DFT results

r2SCAN meta-GGA gives a Ta<sub>2</sub>Ru(101) slab [I4/mmm, No. 139] (terminated by Ta over Ru) an E<sub>vac</sub> − E<sub>F</sub> of 3.43 eV.
r2SCAN meta-GGA gives an Y<sub>3</sub>Rh<sub>2</sub>AgIn<sub>3</sub>(11-20) slab [P-62m, No. 189] (terminated by Y over Rh<sub>2</sub>Ag) an E<sub>vac</sub> − E<sub>F</sub> of 3.51 eV.
r2SCAN meta-GGA predicts that the (100) surface of Mg2ZnIn [P4/mmm] (ending in half a plane of ZnIn over 2 Mg) has an E<sub>vac</sub> − E<sub>F</sub> of 4.00 eV.
r2SCAN meta-GGA gives a Mg<sub>4</sub>Pd<sub>3</sub>Au(10-11) slab [R-3m, No. 166] (terminated by Au over Mg) an E<sub>vac</sub> − E<sub>F</sub> of 4.09 eV.
r2SCAN meta-GGA gives a GdRu<sub>2</sub>Al<sub>10</sub>(110) slab [Cmcm, No. 63] (terminated by 2 Al (out of 3 Al) over 2 Al) an E<sub>vac</sub> − E<sub>F</sub> of 3.94 eV.
r²SCAN+rVV10 gives a Pb<sub>2</sub>Bi<sub>2</sub>Te<sub>5</sub>(10-11) slab [P-3m1, No. 164] (terminated by a half layer of Te over Te and Te) an E<sub>vac</sub> − E<sub>F</sub> of 4.73 eV.
r2SCAN meta-GGA gives a LaMgPdGe<sub>2</sub>(103) slab [I-4m2, No. 119] (terminated by a half layer of Mg over Ge) an E<sub>vac</sub> − E<sub>F</sub> of 3.56 eV.
r2SCAN meta-GGA gives a GeV<sub>2</sub>O<sub>6</sub>(010) slab [P-1, No. 2] (terminated by O over Ge) an E<sub>vac</sub> − E<sub>F</sub> of 5.76 eV.
r2SCAN meta-GGA predicts that the (0001) surface of NbAu2 [P6/mmm] (ending in 2 Au over Nb) has an E<sub>vac</sub> − E<sub>F</sub> of 5.17 eV.
r2SCAN meta-GGA gives a MoAl<sub>12</sub>(110) slab [Im-3, No. 204] (terminated by a half layer of Al over 2 Al and 2 Al) an E<sub>vac</sub> − E<sub>F</sub> of 4.02 eV.
r2SCAN meta-GGA predicts that a MnCo<sub>6</sub>Al<sub>5</sub>(021) slab [Cmmm, No. 65] (terminated by a half layer of Al over Co, Al, Co, Al, Co and Mn) has an E<sub>vac</sub> − E<sub>F</sub> of 4.33 eV.
r2SCAN meta-GGA predicts that a Mn<sub>3</sub>Sn<sub>2</sub>(001) slab [Pnma, No. 62] (terminated by Sn over Mn) has an E<sub>vac</sub> − E<sub>F</sub> of 4.25 eV.
r2SCAN meta-GGA gives the (100) surface of UV2Al20 [Fd-3m] (ending in 2 Al over 4 Al (out of UAl4) and 2 Al) an E<sub>vac</sub> − E<sub>F</sub> of 4.55 eV.
r2SCAN meta-GGA gives a CaPdAgGe<sub>2</sub>(001) slab [I-4m2, No. 119] (terminated by Ca over Ge) an E<sub>vac</sub> − E<sub>F</sub> of 2.64 eV.
r2SCAN meta-GGA gives a SrAl<sub>2</sub>H<sub>2</sub>(10-11) slab [P-3m1, No. 164] (terminated by H over Al) an E<sub>vac</sub> − E<sub>F</sub> of 3.82 eV.
r²SCAN+rVV10 predicts that a Sc<sub>2</sub>SbTe(10-11) slab [P6<sub>3</sub>/mmc, No. 194] (terminated by Te over Sc and Sb) has an E<sub>vac</sub> − E<sub>F</sub> of 3.95 eV.
r2SCAN meta-GGA gives a C15 GdMg<sub>2</sub>(100) slab (terminated by Gd over 2 Mg) an E<sub>vac</sub> − E<sub>F</sub> of 2.94 eV.
r2SCAN meta-GGA gives a HfZr<sub>2</sub>Si<sub>2</sub>(100) slab [P4/mbm, No. 127] (terminated by Hf over Si) an E<sub>vac</sub> − E<sub>F</sub> of 3.38 eV.
r2SCAN meta-GGA predicts that a (101) slab of protactinium dicarbide (PaC<sub>2</sub>) [I4/mmm, No. 139] (terminated by a half layer of Pa over C) has an E<sub>vac</sub> − E<sub>F</sub> of 1.72 eV.
r2SCAN meta-GGA predicts that the (10-10) surface of Nb5Si3 [P63/mcm] (ending in Si over Nb) has an E<sub>vac</sub> − E<sub>F</sub> of 4.67 eV.
r2SCAN meta-GGA gives a (110) slab of trinickel phosphide (Ni<sub>3</sub>P) [I-4, No. 82] (terminated by 2 Ni over NiP) an E<sub>vac</sub> − E<sub>F</sub> of 4.82 eV.
r2SCAN meta-GGA gives the (001) surface of SrMgGa3 [I-4m2] (ending in half a plane of Sr over Ga) an E<sub>vac</sub> − E<sub>F</sub> of 2.56 eV.
r2SCAN meta-GGA gives a C15 HfMo<sub>2</sub>(100) slab (terminated by a half layer of Mo over Hf) an E<sub>vac</sub> − E<sub>F</sub> of 3.79 eV.
r2SCAN meta-GGA gives the (0001) surface of Ba2IrO6 [P63mc] (ending in BaO3 over Ir) an E<sub>vac</sub> − E<sub>F</sub> of 4.84 eV.